Calculated properties

HSE06 on r2SCAN geometries run on MgZnO₂ in space group Pmc2₁ doped to 2.6×10²¹ cm⁻³ with Ga on the Zn sublattice (12.5% of sites), ordered alloy, neutral dopants in a periodic supercell, undoped r2SCAN lattice parameters, without SOC (remark: not checked against measurements) finished: impurity potential seen by electrons 1.88 eV from EC at a crystal momentum transfer of 0.96 Å⁻¹ (rms matrix element × V_cell) = 26 eV Å³
DFT (r2SCAN) run on a-In-Zn-O (cation ratio In:Zn = 5:1), O atom (neighbours In at 2.14 Å (which has 6 O), In at 2.17 Å (5 O), In at 2.20 Å (6 O), In at 2.46 Å (6 O); 3.7 Å from the defect) at an O vacancy holding one H (charge -1; as H on metal; the missing O was bonded to 3 In; nearest metals In at 1.7 Å, In at 2.0 Å, In at 2.3 Å, In at 2.9 Å and Zn at 3.4 Å) (remark: such values missed their lab check; a learned potential made the glass; the structure isn't a minimum in HSE06; it may ionize in a larger cell; metals trap two of the electrons, and in HSE06 such forms are almost never as stable as charge +1) finished: ¹⁷O quadrupole coupling C_Q (eQV_zz/h) = 2.63 MHz, ηQ = 0.43
DFT (r2SCAN) run on zinc(II) selenide, selenium self-interstitial (Seᵢ), total spin moment of 1 μB in the +1 charge state and 0 μB in the 0 charge state (remark: this method missed its lab check) finished: (0/+) defect level above the top of the valence band = 0.14 eV, (0/+) defect level below the bottom of the conduction band = 1.73 eV
a mean-field microkinetic model on rev-vdW-DF2 (worse than guessing on published processes) run on Rh thermal ALD on Rh(111) with Rh(Me-amd)(CO)₂ as precursor, HI as first co-reactant and H₂ as second co-reactant, doses: 10 Pa for 2 s then 100 Pa for 10 s then 100 Pa for 10 s, with 5 s purges, Me-amd: N,N'-dimethylacetamidinate (remark: this model missed its lab check; the model has no sink for the precursor's carbon, so any that stays limits growth; no growth of Rh; that may be false, as this functional puts deposition too far uphill) finished: net Rh growth per cycle at 200 °C = 0.0056 atoms/nm²
optB86b-vdW run on α-In₂Se₃-type In₂S₃ bilayer with AbBcA BaCcB stacking and the fourfold-coordinated cations of both layers away from the interface, compressive normal stress of 1 GPa across the layers, letters run bottom to top, capital letters denote anions (remark: not checked against measurements; a layer's own planes slip at some shifts, so it may keep its form only by symmetry) finished: vdW gap d_vdW (atomic plane to atomic plane) = 2.744 Å, change in electrostatic potential from the bottom vacuum to the top vacuum = 13.9 mV, rigid-layer shear mode frequency = 18.8 1/cm, rigid-layer breathing mode frequency = 31.9 1/cm, interlayer electrostatic potential difference (top minus bottom, averaged over each layer's atoms) = 13.6 mV
ωB97M-V/SMD//B3LYP-D4 run on Si-Si bond of Si(OH)₂-Si on an edge of an H-terminated ten-atom silicon cluster (a (100) surface model), oxidized by H₂O₂ in the presence of HF in water, stepwise oxidation mechanism, with 3 additional explicit waters, etchant as a preformed complex at 1 M (remark: this method missed its lab check) finished: gas-phase electronic term ΔE‡_gas of the Gibbs energy of activation at 25 °C = 0.8 kJ/mol, continuum solvation component of the Gibbs free energy barrier at 25 °C = 23.6 kJ/mol, zero-point correction to the Gibbs free energy barrier at 25 °C = 3.6 kJ/mol, thermal enthalpy term ΔH‡_therm of the Gibbs energy of activation at 25 °C = -2.1 kJ/mol, entropy term (-TΔS) of the free energy barrier at 25 °C = 59.6 kJ/mol
PBEsol (partly with r2SCAN force constants) + T-matrix and Boltzmann transport run on beta-silicon nitride, interstitial zinc atom (Znᵢ), neutral defects, 1 × 10²⁰ cm⁻³, directionally averaged (remark: the same calculation in r2SCAN missed its lab check; this method makes the pure crystal's conductivity far too high; rough, as an atom is too loosely held to be harmonic) finished: lattice thermal conductivity κL at 300 K with the defect modeled as a massless force-constant perturbation = 103 W/mK
harmonic transition-state theory on optB88-vdW//rev-vdW-DF2 run on loss of one O atom from adsorbed CHC(O)CO to the Ir(100) surface, leaving CHC(C)O* and O* (remark: the same calculation in rev-vdW-DF2 missed its lab check on barriers) finished: log10(kf/s⁻¹) at 200 °C = 4.3, log10(kf/s⁻¹) at 300 °C = 5.7, log10(kf/s⁻¹) at 400 °C = 6.8, base-10 logarithm of the per-site reverse rate constant in s⁻¹ at 300 °C and unit coverages = 5.3
DFT (r2SCAN) run on amorphous In-Zn oxide (In:Zn = 1:2), O atom (bonded to 4 Zn; 3.81 Å from the defect) at an O vacancy with one H 2.9 Å away (charge -1; as H on metal; the missing O was bonded to 4 Zn; the metals nearest to the vacant site are Zn at 1.5 Å, Zn at 1.6 Å, Zn at 1.8 Å, Zn at 2.3 Å and Zn at 3.2 Å) (remark: not checked against measurements; a learned potential made the glass; it may ionize in a larger cell; metals trap two of the electrons, and in HSE06 such forms are almost never as stable as charge +1; without the cell's charged background, about 0.2 eV higher per unit of positive charge; with the core hole its sign may differ) finished: initial-state contribution to the O 1s binding energy shift from the average over O atoms in the defect-free film = 0.18 eV, initial-state O 1s core-level binding energy shift relative to the same atom in the defect-free structure = -0.10 eV
RPBE//rev-vdW-DF2 run on decomposition of CoCl₂* to CoCl* + Cl* over Al/Co-terminated CoAl(110) in the presence of coadsorbed C₂H₅ (5.5 nm⁻²), lateral cell area: 0.91 nm² (remark: the program warned about an electronic state; the layer rearranges into a higher form than its reference, and a lower one may exist; the saddle has no imaginary mode on a rigid slab; the search may have missed a lower arrangement of the layer; the top lies below the separated reactants or products) finished: reverse reaction barrier with respect to separately adsorbed products = 0.83 eV
r2SCAN on r2SCAN+rVV10 geometries run on hydroxylated α-Al₂O₃(0001) surface with 15.3 bridging OH groups per nm², surface O atom (bonded to H and 2 Al, and to In of the adsorbate; 0.1 Å above the adsorbate-free surface's top heavy atom) beside the adsorbed product of the step O-H* + O-InMe2* → (O)2InMe* + CH4 (earlier: InMe3 binds at O-H and loses Me as CH4), θ = 0.73 nm⁻² (remark: the product may have lower forms) finished: ground-state q_Bader(O) = -1.44 e, Bader charge of O with the core hole (hole charge included) = -0.89 e
one-shot HSE06 on r2SCAN+rVV10 orbitals and geometries run on Pca2_1 Hf₀.₅Zr₀.₅O₂ (111) slab in vacuum (6 cation layers), polar axis c, Hf and Zr in alternate planes, with 1 × (OH⁻ added on the positive face and H⁺ added on the negative face), doped with 1 Si for Hf per 45 Å² cell, dopants in the middle layers (remark: not checked against measurements) finished: Si solution energy E_sol (α-cristobalite as source, monoclinic HfO₂ as by-product) = 2.306 eV per Si
G0W0@ωB97X-D3(BJ)//ωB97X-D3(BJ) run on gaseous TaF4(NH2), name: amidotetrafluorotantalum (remark: not checked against measurements) finished: ionization energy of occupied level 7, counted from the highest, degenerate levels grouped = 16.2 eV, ionization energy of occupied level 8, counted from the highest, degenerate levels grouped = 16.4 eV, ionization energy of occupied level 9, counted from the highest, degenerate levels grouped = 16.9 eV, ionization energy of occupied level 10, counted from the highest, degenerate levels grouped = 17.0 eV, ionization energy of occupied level 11, counted from the highest, degenerate levels grouped = 17.6 eV, ionization energy of occupied level 12, counted from the highest, degenerate levels grouped = 18.2 eV
rev-vdW-DF2 run on adsorbate-free Si₀.₅Ge₀.₅(001)-2×1, band of the Si-H stretch of SiH2 bonded to C and Si (2 modes per cell) at the reacting site after the step SiH3CH3(g) → SiH2CH3* + H* (at the two atoms of one dimer (bare Si and bare Si)), A_cell = 2.5 nm² (remark: the product may have lower forms) finished: mean bond distance of the stretching bonds = 1.501 Å
DFT (r2SCAN) run on MgAl2O4 spinel [Fd-3m], P on Mg's site finished: number of unpaired electrons (q = +3) = 0.0, number of unpaired electrons (q = +1) = 0.0, number of unpaired electrons (q = 0) = 1, number of unpaired electrons (q = -1) = 0.0, on-site magnetic moment of P in the 0 charge state, integrated over the PAW sphere = 0.38 Bohr magnetons
hybrid DFT (HSE06) run on α-quartz silicon dioxide, copper-boron pair (Cuᵢ–B_{Si}), total spin moment of 1 μB in the +1 charge state and 0 μB in the 0 charge state (remark: such barriers missed their lab check, and real ones can be far lower) finished: Marcus barrier height for hole trapping at the defect with charge 0 = 0.44 eV
r2SCAN+rVV10 on r2SCAN geometries run on aluminum (110) (clean starting surface, added chlorine coverage 4.4 nm⁻²), recoil ejection of Al from the surface, Al kicked along the outward surface normal, bonded to the surface by 7 Al-Al and 2 Al-Cl bonds, 2.12 Å beneath the topmost atom, 0.90 nm² supercell, T = 0 K (remark: the same calculation in r2SCAN missed its lab check on differences between elements' cohesive energies) finished: vertical dissociation energy for removing a neutral aluminum atom at fixed geometry = 4.32 eV
ωB97M-V//ωB97X-D3(BJ) run on gas-phase ion-pair formation e⁻ + GeH3(hmds) → GeH3⁻ + hmds⁺ (rearranged) + e⁻, hmds: bis(trimethylsilyl)amido (remark: not checked against measurements) finished: Eth (thermochemical, 0 K) = 7.71 eV
r2SCAN+rVV10 on rev-vdW-DF2 geometries run on bare β-Ga₂O₃(010), ordered monolayer of the thiol C18H38S (R-SH → RS* + H*, R = octadecyl, H* on a surface anion), 1.46 × 10¹⁴ molecules/cm², 1 per cell (remark: this kind of calculation missed its lab check; such changes were mostly too negative; includes a rearrangement of the surface) finished: coating-induced vacuum level shift without band bending = -0.03 eV
DD-PBE0 on r2SCAN+rVV10 geometries run on periodic stack of TiO₂ and ZrO₂ (101) layers sharing one rutile lattice, repeated bilayer of 1 and 3 cation planes, free of stress, monoclinic space group Pc (remark: not checked against measurements) finished: calculated VBM–CBM gap = 4.3 eV
PBEsol ΔSCF on r2SCAN+rVV10 geometries run on bare m-HfO₂(1̄11) surface, surface O atom (bonded to 2 Hf, and to Ga of the adsorbate; level with the adsorbate-free surface's top heavy atom) beside the adsorbed product of the step GaEt3 → GaEt2* + Et*, θ = 0.76 nm⁻² (remark: its lab check passed, but had no case like this; the product may have lower forms) finished: O 1s binding energy (referenced to the vacuum level of the adsorbate-free surface, calibrated to one measured line) = 535.03 eV, EB(O 1s) − EB(substrate O 1s) = -0.62 eV
LAK with a full core hole on r2SCAN geometries run on amorphous indium gallium zinc oxide with an atomic ratio of In:Ga:Zn = 4:1:1, O atom (neighbours In at 2.03 Å (which has 4 O), Zn at 2.07 Å (5 O), In at 2.08 Å (5 O); 2.81 Å from the defect) at an O vacancy (charge 0; the missing O was bonded to 4 In; nearest metals In at 2.0 Å, In at 2.1 Å, In at 2.5 Å, In at 2.7 Å and Ga at 3.4 Å), convolved with a 1 eV broadening function, energies calibrated on the observed peak of ZnO (remark: not checked against measurements; a learned potential made the glass) finished: O K-edge XANES peak height (absolute cross section, peak 1 of 3) = 0.88 Mb, O K-edge XANES peak height (absolute cross section, 2nd of 3 peaks) = 0.43 Mb, maximum cross-section of the 3rd of 3 peaks in the O K-edge absorption spectrum = 0.50 Mb
r2SCAN with a full core hole run on amorphous In-Ga-Zn oxide (In:Ga:Zn = 2:1:1), O atom (of a hydroxyl; neighbours Ga at 1.88 Å (which has 4 O), Ga at 1.92 Å (5 O); H at 0.981 Å; 0.98 Å from the defect) at interstitial H (charge +1; as a hydroxyl; nearest metals Ga at 2.4 Å, Ga at 2.6 Å, Ga at 2.8 Å, In at 3.1 Å and Zn at 3.1 Å), 1 eV broadening, energy scale calibrated to ZnO's measured peak (remark: such values missed their lab check; a learned potential made the glass) finished: X-ray absorption onset E_onset at the O K edge (0.25 Mb criterion) = 534.55 eV, O K-edge XAS centroid (528–548 eV) = 539.82 eV, O K-edge XAS peak position (1st of 3 peaks) = 536.9 eV, energy position of oxygen K-edge XANES peak 2 of 3 = 538.2 eV, O K-edge photoabsorption peak location (no. 3 of 3) = 541.4 eV
PBEsol ΔSCF on HSE06 geometries run on nitrided SiO₂/Si(001), N atom (bonded to 3 Si at 1.73 to 1.75 Å; 2.7 Å from the defect's centre; 0.3 Å into the amorphous SiO2 from the interface) at a regular Si-Si bond with added O (charge 0; 1.1 Å into the Si from the interface) in a stack (remark: atoms' shifts narrowly missed their lab check; one small model of the interface) finished: defect-induced shift in the N 1s binding energy of the same atom = -0.02 eV, N 1s ΔBE, initial-state part (with defect minus without, same atom) = -0.16 eV, final-state contribution to the N 1s core-level shift relative to the same atom without the defect = 0.14 eV
rev-vdW-DF2//r2SCAN+rVV10 run on HNEtMe adsorbed on Si(111), with one H on each top Si atom, 0.87 intact molecules per nm² (remark: not checked against measurements) finished: adsorbate binding energy Eb (more negative = stronger binding) = -0.28 eV
HSE06 (partly with r2SCAN force constants) + T-matrix and Boltzmann transport run on c-boron nitride, interstitial iron atom (Feᵢ), charge state -1, 1 unpaired electron, free-carrier scattering neglected (remark: the same calculation in r2SCAN missed its lab check on dopants that give free carriers; the defect's scattering is probably a little low; leaves out scattering by the defect's spin or reorientation; may not be converged in the phonon mesh; from a small supercell, whose images affect the defect strongly) finished: lattice heat conductivity for 1 × 10¹⁷ defects per cubic centimetre at 300 K = 898 W/mK, lattice thermal conductivity at 300 K for a defect concentration of 1 × 10¹⁸ cm⁻³ = 852 W/mK, phonon thermal conductivity at 300 K and a defect density of 1 × 10¹⁹ cm⁻³ = 622 W/mK, lattice thermal conductivity at 300 K for a defect concentration of 1 × 10²⁰ cm⁻³ = 243 W/mK
CCSD(T)//ωB97X-D3(BJ) run on the gas-phase dissociation TaF4(SMe) → TaF3(SMe) + F (remark: not checked against measurements) finished: bond dissociation energy at 0 K = 5.99 eV
PBEsol on r2SCAN geometries run on niobium mononitride [P6̄m2], niobium-site zirconium (Zr_{Nb}), element-rich limits at μi = μi(pure element) or where a vacancy formation energy reaches zero, other compounds neglected (remark: not checked against measurements) finished: solution energy of Zr under Nb-rich conditions, relative to bulk Zr = -0.32 eV, solution energy of Zr under N-rich conditions, relative to bulk Zr = -2.98 eV
hybrid DFT (HSE06) run on gallium(III) phosphide, vacancy-magnesium pair (V_{P}–Mg_{Ga}), +1 charge state, S = 1/2, near-C3v symmetry (remark: this charge is never the stable one) finished: total spin population on the Ga atoms = 0.63 electrons, total spin population on the Mg atoms = 0.15 electrons, total spin population on the P atoms = 0.22 electrons
LAK with a full core hole on r2SCAN geometries run on a-Ga-Zn-O (cation ratio Ga:Zn = 5:1), O atom (of a hydroxyl; neighbours Ga at 2.06 Å (which has 6 O), Zn at 2.07 Å (4 O), Ga at 2.25 Å (5 O); H at 0.971 Å; 0.97 Å from the defect) at interstitial H (charge +1; as a hydroxyl; nearest metals Ga at 2.3 Å, Zn at 2.3 Å, Ga at 2.6 Å, Ga at 2.7 Å and Ga at 2.8 Å), convolved with a 1 eV broadening function, energies calibrated on the observed peak of ZnO (remark: not checked against measurements; a learned potential made the glass; includes a lasting rearrangement of the glass) finished: O K-edge XANES peak height (absolute cross section, peak 1 of 2) = 1.33 Mb, O K-edge XANES peak height (absolute cross section, 2nd of 2 peaks) = 0.90 Mb
HSE06-D3(BJ)//r2SCAN+rVV10 with a ωB97M-V cluster correction run on otherwise Cl-terminated Ge(001)-(2×1), reaction Cl* + H* → HCl(g) (recombinative desorption) at the two atoms of one dimer (Ge-Cl and Sn-H), lateral cell area of 2.56 nm² (remark: r2SCAN+rVV10 missed its lab check on barriers) finished: ΔE‡ = 1.73 eV, energy barrier of the reverse surface reaction, from adsorbed products = 0.88 eV, overall activation energy, largest rise from any state to a later one, with desorption included = 1.73 eV
DFT (r2SCAN) run on amorphous In-Zn oxide (In:Zn = 2:1), In atom (bonded to 5 O; 3.66 Å from the defect) at an O vacancy holding one H (charge +1; as H on metal; the missing O was bonded to 3 In and 1 Zn; nearest metals In at 2.3 Å, In at 2.4 Å, In at 2.4 Å, Zn at 2.7 Å and In at 2.9 Å) (remark: such values missed their lab check, which had only other elements; a learned potential made the glass; the structure isn't a minimum in HSE06; includes a lasting rearrangement of the glass; the sign means little, as η is near 1) finished: quadrupole coupling constant C_Q of ¹¹⁵In = 97 MHz, ηQ = 0.91